Calculated properties

Q: What does r²SCAN give for C-type Lu<sub>2</sub>Si<sub>2</sub>O<sub>7</sub> (shear strain of +3.38% between the [001] and [010] directions)?
A: The direction-averaged hole mass m<sub>h</sub> (harmonic mean) is 2.661 mₑ, the strain-induced change in total energy is 3.534 meV per atom and the τ<sub>shear</sub> is 2.673 GPa.

Q: What does GGA-PBEsol give for Ba<sub>3</sub>Sb<sub>2</sub>P<sub>4</sub> [C2/c]?
A: The atomic volume is 30 Å³ per atom.

Task: estimate the PET-OMat-S (machine-learned potential) result for ZrV<sub>2</sub>C [Cmcm] ((010)-plane biaxial strain: +1.2%).
Answer: strain-induced change in total energy 3.860 meV per atom and mean in-plane stress σ<sub>∥</sub> (positive = tensile) 4.012 GPa

Q: What does HSE give for SrZrSb [I4/mmm]?
A: The calculated bandgap energy is 0.0 eV.

Task: estimate the SevenNet-l3i5 (machine-learned potential) result for Bi<sub>2</sub>Se<sub>3</sub> [R-3].
Answer: E<sub>form</sub> -0.3 eV per atom
In experiments on Bi2Se3 (R-3m), the formation enthalpy is -33.5 kcal/mol (298 K, high-temperature calorimetry).

Q: What does HSE06+D3(BJ) give for Hf<sub>4</sub>TiSSe<sub>9</sub> [P3m1]?
A: The calculated direct gap E<sub>g</sub>,dir is 0.614 eV and the direction-averaged hole mass m<sub>h</sub> (harmonic mean) is 0.375 mₑ.

Q: What does revTPSS give for Mo<sub>5</sub>Pd [P4/mmm] (in the unit cell of Ta<sub>5</sub>Pd)?
A: The DOS near E<sub>F</sub> (about ±0.2 eV) is 1.205 states/eV per atom.

Q: What does HSE12s give for Zn<sub>2</sub>InSb<sub>2</sub> [I4/mmm] ((110)-plane biaxial strain: -2.4%)?
A: The atomic volume is 25 Å³ per atom.